Ti2PtN (R-3m) | r2SCAN meta-GGA | mean density of states in a window of roughly ±0.2 eV centred on E_F: 0.536 states/eV per atom | mean Fermi velocity ⟨v_F⟩: 3.728 10⁵ m/s | direction-averaged Drude plasma frequency: 4.396 eV | ω_p (basal plane): 5.136 eV | orientationally averaged ρλ figure of merit: 11.70 10⁻¹⁶ Ω m² | in-plane ρλ product: 8.676 10⁻¹⁶ Ω m²
orthorhombic AgCu2Ni2Pd (Cmmm) | r2SCAN meta-GGA | mass per unit volume: 8.522 g/cm^3 | mean nearest-neighbour distance: 2.456 Å | unit-cell edge length a: 5.175 Å | unit-cell parameter b: 8.788 Å | c-axis length: 3.932 Å | average distance from the Cu site to its 8 nearest neighbors: 2.548 Å
Mg2TeS (Cm) | rVV10 | maximum phonon frequency at Γ (simulation cell): 324.7 1/cm | E_mix (ref. MgTe and MgS, both R-3m): 55.42 meV atom⁻¹
BaSr2Sb2 (P-3m1) | PBEsol+D3 | lowest optical-branch frequency at the BZ center (negative for an imaginary mode): 73.45 1/cm
trigonal BrHOSr (P3m1) | DFT (PBEsol) | computed energy band gap: 4.18 eV
tetragonal ordered In0.5Al1.5Ru (P4/mmm) | DFT (PBEsol) (remark: without LO-TO splitting) | maximum zone-center phonon frequency (no LO-TO splitting): 436 1/cm
PdCu2 (C2/m), +2.4% uniaxial strain along [100], other dimensions held | HSE06 hybrid DFT | computed energy band gap: 0.00 eV
monoclinic Ge2HfO8Sn (Cm) | DFT (PBEsol) | static dielectric constant ε_0: 12.4
rhombohedral BBe2F2FrO3 (R32), -1% biaxial strain parallel to (0001) | r2SCAN meta-GGA | ΔE vs. the undeformed cell: 2.034 meV atom⁻¹ | mean biaxial stress (tension positive): -2.324 GPa
orthorhombic IrTi (Cmmm), (001)-plane biaxial strain: +1.5%, cell clamped out of plane | DFT (PBEsol) | lowest optical-branch frequency at the BZ center (negative for an imaginary mode): 95.23 1/cm
orthorhombic Ag2CuSn (Imm2) | DFT-LDA | computed energy band gap: 0.00 eV
tetragonal FGdSe (P4/nmm) | DFT (PBEsol) | harmonic average of the effective mass of holes over crystal directions: 0.385 mₑ | G_H: 51.26 GPa | Young's modulus (Voigt–Reuss–Hill average): 131.0 GPa | c11: 159.3 GPa | c12: 69.10 GPa | c13: 70.69 GPa